| compound | space group | functional | remark | ΔE_mix vs. I4/mmm Au3SnSb2 and I4/mmm Au3SnBi2 [meV/atom] |
|---|---|---|---|---|
| Au3SnBiSb | Cmcm | TM | doubtful: it includes the strain energy of another functional's geometry | 6.738 |